## amorphous Ga-Zn-O with Ga:Zn = 2:1, O atom (bonded to 3 Ga at 1.83 to 2.00 Å), pristine, quenched model 1
HSE06 on r²SCAN geometries results
remark: such values missed their lab check; a learned potential made the glass
¹⁷O quadrupole coupling C_Q (eQV_zz/h): 5.76 MHz

## InGaZnO4 quenched into the amorphous state at 270 K ps⁻¹, O atom (bonded to 2 In and 1 Zn at 1.93 to 2.13 Å), pristine, quenched model 6
r2SCAN results
remark: such values missed their lab check; a learned potential made the glass
¹⁷O quadrupole coupling C_Q (eQV_zz/h): 3.71 MHz
asymmetry parameter η of the electric field gradient tensor: 0.48

## diamond cubic Si (Fd-3m), Al on Si's site next to a vacancy of Si, net spin 1 μB at charge 0 and 2 μB at charge -1
HISS results
remark: the spin is unsure; such values missed their lab check
emission linewidth at 0 K for electron capture by the 0 charge state: 0.11 eV
0 K emission peak width (FWHM) for capture of a VBM hole by the -1 charge state: 0.08 eV

## the gas-phase dissociative electron attachment e⁻ + NiO(OH) → Ni(OH) + O⁻
PBE0-D3(BJ)//ωB97X-D3(BJ) results
remark: not checked against measurements
thermochemical threshold at 0 K: 2.48 eV

## tungsten disilicide (No. 139), randomly distributed N interstitials, concentration of 12.2 per 100 host sites
LDA on PBEsol geometries results
remark: a cell changed shape, which a film might not allow
N(E_F): 0.22 states/(eV atom)

## 4H-SiC (P63mc), interstitial Ar
DD-RSH-CAM results
remark: the carriers may be the host's own; a lower state may be missing; a charge may not be stable; this method missed its lab check
(+2/+1) thermodynamic transition level above the valence band edge: 1.53 eV
(+2/+1) thermodynamic transition level below the conduction band edge: 1.81 eV
(+1/0) thermodynamic transition level above the valence band edge: 1.72 eV
(+1/0) thermodynamic transition level below the conduction band edge: 1.61 eV

## NiCl2 on the Si-terminated (111) surface of NiSi2
optB88-vdW//rev-vdW-DF2 results
remark: the same calculation in rev-vdW-DF2 missed its lab check
E_ads (negative if bound): -3.18 eV
formation energy with Ni(s), HCl(g) and H2(g) as reference states: -1.91 eV

## SiO2 on (001)-oriented Si, Si dangling bond (backed by three Si, a model of the Pb1 centre) near the interface, 0.6 Å into the Si from interface 2, total charge 0, reaction: Si-H + HCl → Si-Cl + H2
RPBE results
remark: one path at one site in one model; not checked against measurements
E_TS − E_IS: 0.90 eV
backward barrier: 1.58 eV
reaction energy: -0.69 eV

## Al/Ru/Al via interface, fcc Al(111) on both sides, with 4 atomic planes of hcp Ru(0001), ordered from bottom to top, strained by ≤ 3%, parallel close-packed rows, top and bottom leads aligned
r²SCAN + Landauer transport results
remark: this method missed its lab check on sharp joins of pure metals; an idealized interface
resistance-area product: 1.41 fΩ m²
mean probability of electron backscattering at the interface: 67.0 %
ballistic Landauer conductance per unit area: 0.4741 ×10¹⁵ S/m²

## gas-phase reaction Al(CH3CH(CH2)CH3)2(N(CH3)2) → Al(CH3CH(CH2)CH3)(N(CH3)2)(CH3) + CH3CHCH2
ωB97M-V//PBE0-D3(BJ) results
remark: this method missed its lab check on main-group barriers
activation enthalpy at 298 K (one step): 177.2 kJ/mol

## gaseous SnF3Br, name: bromotrifluorotin
binary-encounter-Bethe (BEB) theory on Hartree-Fock orbitals with an ωB97M-V threshold results
remark: not checked against measurements
peak total electron-impact ionisation cross-section: 8.78 Å²
electron energy at the peak of the ionisation cross section: 90 eV

## hydroxylated monoclinic ZrO2(-111), with 4.5 bridging OH per nm², C atom (in C2H3O2; bonded to 2 O and C) of reacted acetic acid (split into C2H3O2 (on Zr) and H (on O)), coverage 0.75 per nm²
r²SCAN on r²SCAN+rVV10 geometries results
remark: other products may be lower
ground-state Bader charge of C: 1.66 e

## rutile-type TiO2, (111)-oriented single-domain C2/m film, biaxial misfit strain u_m = -2%, parent rutile axes ordered a ≤ b, 0 K, fixed-strain boundary conditions
r²SCAN+rVV10 with PBEsol's Born charges and ε∞ results
remark: this method missed its lab check; functionals disagree on whether it's polar; undoped rutile TiO2 comes out much too soft
secant permittivity along the film normal between ±1 MV/cm: 266
through-thickness polarization induced by a 1 MV/cm field: 23.44 μC/cm²
out-of-plane W_st at 1 MV/cm: 8.60 J/cm³

## cyclo-C(CC)CHCHCHCH adsorbed on Mo(110)
rev-vdW-DF2 results
d_min(C–Mo), adsorbate C to surface Mo: 2.02 Å
longest intra-adsorbate C-C bond length: 1.50 Å

## bimolecular surface reaction of RhF5 and AlH3F adsorbates to RhHF5 and AlH2F adsorbates on the (111) face of rhodium
optB88-vdW//rev-vdW-DF2 results
remark: this method puts whole depositions too far uphill; a bond is so stretched that an adsorbate may be little more than its pieces
reaction energy for separately adsorbed reactants and products: 0.83 eV

## B2 RuGa (Pm-3m), r2SCAN structure
LAK + Boltzmann transport with a constant mean free path results
remark: the same calculation in r2SCAN missed its lab check
ordinary Hall coefficient R_0 in the weak-field limit at 295 K (negative for electron-like carriers): 1.51 ×10⁻¹⁰ m³/C